Computed values

| Formula | Space group | System | Functional | ωE (stiffest axis, all other atoms clamped) [cm^-1] |
|---|---|---|---|---|
| 4H-SiC | P63mc | Sc on Si's site next to interstitial O, 4H polytype, charge -3, Cs symmetry, atom: the defect's O, with 3 Si and 1 Sc as neighbours | PBEsol at r2SCAN's lattice | 648 |
| wurtzite AlN | P63mc | Si on Al's site next to Ti on Al's site, charge +1, C1 symmetry, atom: the defect's Si, with 4 N as neighbours | PBEsol at r2SCAN's lattice | 562 |